Calculated properties

According to r2SCAN, potassium zinc tungsten oxide (K$_4$Zn$_5$W$_6$O$_{25}$) (R3) has a formation energy of -2.10 eV/atom.

At the r2SCAN level, intermetallic PaAl$_2$ (P6/mmm) shows a formation energy of -0.29 eV/atom.

At the r2SCAN level, Ta15SnGeC14 (P21/m) shows a formation energy of -0.62 eV/atom.

At the r2SCAN level, intermetallic Co$_{15}$Ni$_3$Pb (P$\bar{3}$) shows a formation energy of 0.06 eV/atom.

According to r2SCAN, Mg15 Se11 Te4 (P3m1) has a formation energy of -1.34 eV/atom.

At the r2SCAN+rVV10 level, Al3 As1 S3 (Pc) shows a formation energy of -1.04 eV/atom.

According to r2SCAN+rVV10, Ru2PoTe3 (R-3) has a formation energy of -0.31 eV/atom.

According to r2SCAN+rVV10, O12 Te10 Th11 (I4/mmm) has a formation energy of -3.05 eV/atom.